Calculated properties

compound  symmetry  case  theory  remark  result  lab value
SnSe  P3m1  +2.4% biaxial strain in the (0001) plane, other dimensions held  rVV10  doubtful: it relaxed to a cell whose proportions differ from the given one's by over 8%  lowest optical phonon at the zone centre (negative if imaginary) 124.1 cm⁻¹  -
antifluorite disodium selenide  -  -  B3PW91  -  calculated band gap 3.42 eV  -
YTi2TaO8  I-4m2, tetragonal  -  MACE-MPA-0 (machine-learned potential)  -  bulk modulus 188 GPa  -
KAgF2  R-3m  -  SCAN+rVV10  -  volume 19.9 Å³ per atom  -
RbZnSb  P63/mmc, hexagonal  in the KZnSb lattice  M06-SX  -  calculated smallest direct gap 1.357 eV  -
SrHe2TiF6  Fm-3m, cubic  -  DFT-PBEsol  doubtful  hole mass (harmonic mean over directions) 6.379 m_e  -
InTe (indium(II) telluride)  Fm-3m, cubic  uniaxially strained by -1% along [111]  DFT-PBEsol  -  density of states within about 0.2 eV of the Fermi level 0.459 states/eV per atom; mean Fermi velocity 10.13 10⁵ m/s; energy relative to the unstrained cell 0.364 meV/atom; uniaxial stress, positive in tension -0.385 GPa  -
La4Pd2Zn2BC  I4/mmm, tetragonal  -  optB88-vdW  -  calculated band gap 0.00 eV  -
Ti2TaGe2Si4  C222, orthorhombic  -  MACE-MPA-0 (machine-learned potential)  -  volume 14.7 Å³ per atom  -
SrTaNO2  Ima2  -  DFT (LDA)  -  hole mass (harmonic mean over directions) 0.452 m_e  -
ordered RbIBr0.5Cl0.5  Cm, monoclinic  +2.25% shear, axes [001] and [010]  DFT (LDA)  -  energy relative to the unstrained cell 0.791 meV/atom; shear stress 0.275 GPa  -
galena (lead monosulfide)  -  +3% [110] uniaxial strain, lateral dimensions fixed  HSEsol  -  calculated band gap 0.67 eV  unstrained PbS (NaCl type, Fm-3m): band gap = 0.42 eV
InPS3Se  P1, triclinic  -  DFT (r2SCAN)  -  longest distance from S to its first shell of neighbours 2.052 Å  -
Mg2NaInSe4  Cm, monoclinic  -  Hartree-Fock  -  calculated band gap 7.80 eV  -
ordered Ba1.5Sr0.5N2Cl  P1, triclinic  -  DFT (r2SCAN)  -  density of states within about 0.4 eV of the Fermi level 0.398 states/eV per atom; highest zone-centre vibration of the computed cell 1286 cm⁻¹; energy of mixing from Sr2N2Cl and Ba2N2Cl in the C2/c structure 7.582 meV/atom  -
CaPbHf2O6  Imm2, orthorhombic  -  SG4  -  hole mass (harmonic mean over directions) 1.669 m_e  -
Sn3InO  Pm-3m, cubic  -  GAM  -  lowest optical phonon at the zone centre (negative if imaginary) -187.4 cm⁻¹  -
Mg5ZnS2Te4  Cm, monoclinic  -  r2SCAN+rVV10  -  hole mass (harmonic mean over directions) 0.698 m_e; energy of mixing from Zn3STe2 and Mg3STe2 in the Imm2 structure 21.48 meV/atom  -
TiAuIn  F-43m  -  GW (G0W0 from HSE06)  -  calculated smallest direct gap 1.289 eV  -
CuAl2AsSe2  I-4m2, tetragonal  -  PET-OMat-S (machine-learned potential)  -  bulk modulus 65 GPa  -
CsLi2CeCl6  R-3, rhombohedral  -  MACE-MPA-0 (machine-learned potential)  -  shear modulus (Hill average) 5.29 GPa; Young's modulus (Hill average) 13.87 GPa; Poisson's ratio (Hill average) 0.310; longitudinal speed of sound in a polycrystal 2.820 km/s; transverse speed of sound in a polycrystal 1.479 km/s; elastic Debye temperature 151.6 K  -
Sr2Fe2OS2H2  I4/mmm, tetragonal  -  MACE-MPA-0 (machine-learned potential)  -  lowest optical phonon at the zone centre (negative if imaginary) 77.52 cm⁻¹  -
Ti2MoRu  Fm-3m, cubic  -  DFT-PBEsol  -  volume 14.6 Å³ per atom  -
Mg6SeO5  P31m, trigonal  -  DFT-PBEsol  -  volume 13.6 Å³ per atom  -